* Dy2Ni3Si5 (space group Ibam): DFT (r2SCAN) shear modulus 85 GPa, Young's modulus 214 GPa
* YFeSi2 (space group P21/m): DFT (r2SCAN) shear modulus 76 GPa, Young's modulus 182 GPa
* delta-TiN: DFT (r2SCAN) shear modulus 202 GPa, Young's modulus 495 GPa [observed: shear modulus 192 GPa (cubic), Young's modulus 350 GPa]
* ordered ScGa0.5Al0.5 (space group Fm-3m): DFT (PBEsol) shear modulus 39 GPa, Young's modulus 101 GPa
* GaSb2Te2Cl4 (space group P-1): r2SCAN+rVV10 shear modulus 6 GPa, Young's modulus 16 GPa
* Hf3Mo2Ge3 (space group P63/mcm): DFT (r2SCAN) shear modulus 71 GPa, Young's modulus 187 GPa
* BiCuS (space group Pnma): DFT (r2SCAN) shear modulus 13 GPa, Young's modulus 37 GPa
* Bi3SbS6 (space group P21/m): r2SCAN+D4 shear modulus 11 GPa, Young's modulus 30 GPa
* MoIr3 (space group P63/mmc): DFT (r2SCAN) shear modulus 203 GPa, Young's modulus 514 GPa
* Ag2HgGeSe4 (space group I-42m): DFT (r2SCAN) shear modulus 13 GPa, Young's modulus 36 GPa
* ErNiIn (space group P-62m): DFT (r2SCAN) shear modulus 34 GPa, Young's modulus 92 GPa
* Ti2Sn (space group P63/mmc): DFT (PBEsol) shear modulus 64 GPa, Young's modulus 165 GPa
* In7RhSe20 (space group P1): r2SCAN+rVV10 shear modulus 11 GPa, Young's modulus 27 GPa
* orthorhombic KMgCl3: r2SCAN+rVV10 shear modulus 18 GPa, Young's modulus 47 GPa
* LaMo6Se4S4 (space group P1): DFT (r2SCAN) shear modulus 38 GPa, Young's modulus 99 GPa
* La(HCO2)3 (space group R3m): r2SCAN+rVV10 shear modulus 29 GPa, Young's modulus 77 GPa